[DFT (PBEsol)] Ti₂Ta₂NbCo₅ intermetallic (P4/mmm, No. 123), (110) plane strained biaxially by -3%: lattice constant a = 2.838 Å, lattice constant c = 16.17 Å, density = 10.80 g/cm³, mean distance to the nearest neighbour = 2.483 Å, shortest distance from Co to its first shell of neighbours = 2.380 Å, strain normal to the (110) plane = 4.357 %
[DFT (PBEsol)] Ba4Te3Se (Pm-3m): lattice constant a = 6.863 Å, density = 5.194 g/cm³, mean distance to the nearest neighbour = 3.431 Å
[DFT (PBEsol)] Ba₂ZrTiO₆ (barium zirconium titanium oxide) (P4mm, No. 99), (110) plane strained biaxially by -3%: lattice constant a = 5.703 Å, lattice constant c = 4.043 Å, density = 6.446 g/cm³, mean distance to the nearest neighbour = 2.108 Å, shortest distance from Ti to its first shell of neighbours = 1.821 Å, longest distance from Ti to its first shell of neighbours = 2.022 Å
[r2SCAN meta-GGA] In₄GaAs₅ (indium gallium arsenide) (Imm2, No. 44): lattice constant a = 4.256 Å, lattice constant b = 21.30 Å, lattice constant c = 6.020 Å, density = 5.500 g/cm³, mean distance to the nearest neighbour = 2.569 Å, shortest distance from Ga to its first shell of neighbours = 2.463 Å